Simulation summary

A Zn atom (bonded to 3 O; to 5 O without the defect; 2.45 Å from the defect) at an O vacancy (charge +2; the missing O was bonded to 1 In and 3 Zn; nearest metals Zn at 2.2 Å, In at 2.2 Å, Zn at 2.4 Å, Zn at 2.5 Å and Zn at 3.3 Å) in amorphous InGaZnO4 was studied in LAK on r²SCAN geometries (remark: such values missed their lab check; a learned potential made the glass), where its quadrupole coupling C_Q of ⁶⁷Zn equals 52.8 MHz.